Task: estimate the r²SCAN ΔSCF on r²SCAN+rVV10 geometries result for a Hf atom (in Cl3Hf; bonded to 3 Cl, and to 2 O of the surface) of the adsorbed product of the step HfCl4 → HfCl3* + Cl* on pristine monoclinic HfO2(-111) (θ = 0.76 nm⁻²) (remark: its lab check passed, but had no case like this; the product may have lower forms; less sure for a transition metal in a compound).
Answer: Hf 4f7/2 BE shift from the substrate signal 0.66 eV, initial-state contribution to the Hf 4f7/2 core-level shift relative to the substrate peak 0.55 eV and Hf 4f7/2 core-level shift from the substrate line (final-state part only) 0.11 eV